Calculated properties

Calculations on GaNi$_{2}$ (C2/m, #12) with DFT (r2SCAN) yield a plasma frequency of 4.83 eV, a rms Fermi velocity of 4.84 ×10⁵ m/s, a resistivity times mean free path of 10.7 ×10⁻¹⁶ Ω m², a lowest plasma frequency of 3.28 eV, a highest plasma frequency of 6.20 eV and a resistivity times mean free path along best axis of 6.80 ×10⁻¹⁶ Ω m². With DFT (r2SCAN), we obtain for ScMo5 (C2/m) a plasma frequency of 5.62 eV, a rms Fermi velocity of 5.58 ×10⁵ m/s, a resistivity times mean free path of 9.32 ×10⁻¹⁶ Ω m², a lowest plasma frequency of 4.44 eV, a highest plasma frequency of 6.23 eV and a resistivity times mean free path along best axis of 7.86 ×10⁻¹⁶ Ω m². With r²SCAN+rVV10, we obtain for ScGdS$_{2}$I$_{2}$ (Pmm2, #25) a nearest neighbours (Sc–S) of 2.59 Å, a nearest neighbours (Gd–S) of 2.67 Å, a nearest neighbours (Sc–I) of 2.90 Å and a nearest neighbours (Gd–I) of 3.04 Å. Calculations on Al$_{3}$Co$_{4}$Sc (P4/mmm, #123) with DFT (r2SCAN) yield a largest spin moment within a sphere of 0.75 μB and a best other order less best altermagnet of -4.7 meV per magnetic atom. With r²SCAN+rVV10, we obtain for CrK$_{2}$S$_{4}$ (Pnma, #62) a mean Bader charge (K) of 0.84 e, a mean Bader charge (Cr) of 1.35 e and a mean Bader charge (S) of -0.76 e. With r²SCAN+U, we obtain for double perovskite IrFeSr$_{2}$O$_{6}$ (C2/m, #12) a sizes of spin moments (with spin-orbit coupling, Fe) of 3.93 μB, a sizes of spin moments (with spin-orbit coupling, Ir) of 0.84 μB, a sizes of spin moments (with spin-orbit coupling, O) of 0.21 μB and a net spin moment (with spin-orbit coupling) of 6.78 μB per formula unit. Calculations on NiCrV4O12 (P1) with hybrid DFT (HSE06) yield a calculated least direct gap of 1.54 eV. With DFT (r2SCAN), we obtain for TaCuBa$_{2}$S$_{5}$ (Cmc2$_{1}$, #36) a volume of 24.0 Å³/atom.